Crystal, Symmetry, Case, Functional, Result
NaCa2C6S2, R3m, -, r2SCAN meta-GGA, energy of formation -0.87 eV per atom
Cs2AgCdGaSe4, #60, temperature: 300, "Boltzmann equation in PET-MAD, on a structure that the potential relaxed and DFT didn't", share of the lattice thermal conductivity that is tunnelling between modes at 300 K by the Boltzmann equation in a learned potential 28.06 %; share of the heat-carrying phonons' scattering that is by four-phonon collisions at 300 K by the Boltzmann equation in a learned potential 16.6 %; free path beyond which half of the heat is carried at 300 K by the Boltzmann equation in a learned potential 11.2 nm; lattice thermal conductivity along a at 300 K by the Boltzmann equation in a learned potential 0.47 W/(m K); lattice thermal conductivity along b at 300 K by the Boltzmann equation in a learned potential 0.50 W/(m K); lattice thermal conductivity along c at 300 K by the Boltzmann equation in a learned potential 0.42 W/(m K)
AgVS2, #194, -, r²SCAN+rVV10, density 5.39 g/cm³; energy above competing phases 1 meV/atom; cohesive energy 4.37 eV/atom
AlAsO4, Cmmm, temperature: 300, r2SCAN meta-GGA, lattice thermal conductivity along c at 300 K by the Boltzmann equation in r2SCAN 69.33 W/(m K)